{"formula": "C2HgN2", "sg": "I-42d, tetragonal", "case": "under an applied pressure of 6 GPa", "xc": "MN12-SX", "calculated bandgap energy [eV]": 5.8}
{"formula": "β-cristobalite SiO2", "sg": "Fd-3m, cubic", "case": "+4.5% [111] uniaxial strain", "xc": "PBE0@PBE", "calculated bandgap energy [eV]": 7.7, "experiment": "unstrained SiO2 (phase not stated): band gap = 9.2 eV"}
{"formula": "WZnPb2O6", "sg": "Fm-3m, cubic", "xc": "HSE12s", "calculated bandgap energy [eV]": 3.8}
{"formula": "In5RuU", "sg": "P4/mmm, tetragonal", "xc": "PBEsol+SOC", "remark": "not the ground state", "calculated bandgap energy [eV]": 0.0}